DFT results

formula, symmetry, functional, elastic tensor component C33 [GPa], elastic tensor component C44 [GPa], ν (Hill average), longitudinal acoustic velocity (polycrystalline average) [km s⁻¹], polycrystalline transverse sound velocity [km s⁻¹], elastic-constant Debye temperature TD [K]
tristrontium dibismuthide, R3̄c, PBEsol, 24.02, 8.88, 0.354, 2.606, 1.238, 116.8
PdPtZr₆, I4/mmm, PBEsol, 136.8, 73.82, 0.324, 4.650, 2.373, 291.8